First-principles data

According to PET-OMat-S (machine-learned potential), half-Heusler HfIrAs (F-43m) (remark: without LO-TO splitting) has a top zone-centre optical mode of 173 cm-1.

At the MS-PBEl level, Ti6Al2N (Fm-3m) shows a density of electronic states g(E) within roughly 0.2 eV on either side of the Fermi level of 1.254 states/eV per atom.